First-principles data

r2SCAN-L run on ZrNi₂Ge₂ [I4/mmm] finished: electronic density of states near the Fermi level (within about 0.4 eV) = 0.652 states/eV per atom
revTPSS run on ZrNi₂Si₂ [I4/mmm] finished: electronic density of states near the Fermi level (within about 0.4 eV) = 0.596 states/eV per atom
DFT (PBEsol) run on TaCoIr [Pmmm], 1/1 SL finished: electronic density of states near the Fermi level (within about 0.4 eV) = 0.617 states/eV per atom
SCAN run on Al₃SbTe₂ [I4/mmm] finished: electronic density of states near the Fermi level (within about 0.4 eV) = 0.288 states/eV per atom
WC run on TiW [Pm3̄m] finished: electronic density of states near the Fermi level (within about 0.4 eV) = 1.487 states/eV per atom
PBEsol+SOC run on SmInSe₂ [R3̄m] finished: electronic density of states near the Fermi level (within about 0.4 eV) = 1.984 states/eV per atom, largest local spin magnetic moment μ_spin = 5.274 μB, maximum absolute local orbital moment = 2.004 μB
r2SCAN meta-GGA run on B2 RhGa [Pm3̄m] finished: electronic density of states near the Fermi level (within about 0.4 eV) = 0.427 states/eV per atom
WC run on Ir4Rh [I4/m] finished: electronic density of states near the Fermi level (within about 0.4 eV) = 1.039 states/eV per atom